Calculated properties

HSE06 (partly with r²SCAN force constants) + T-matrix predicts that Hf on Be's site in wurtzite BeO (P63mc) (charge +2) (remark: not checked against measurements; the defect's scattering is probably a little low; a charged defect's resonance can depend on the cell's size; rough, as a distortion around the defect is nearly unstable) has a lowest resonant phonon-scattering frequency (sharp or broad, from the scattering phase shifts) of 2.5 THz.